{"compound": "Zr3CoSi3", "space_group": "C2/m", "method": "r²SCAN", "largest sphere-integrated spin magnetisation [μB]": 0.92}